Simulation summary

Q: What does r2SCAN+rVV10 give for orthorhombic RbGeI₃ (rubidium germanium iodide) [Pnma]?
A: The Ge quadrupolar coupling constant CQ (absolute value) is 12.7 MHz and the highest Ge NQR frequency is 2.11 MHz.

Task: estimate the r2SCAN result for orthorhombic CuPdRh₂O₆ [Cmmm].
Answer: formation enthalpy -0.77 eV atom⁻¹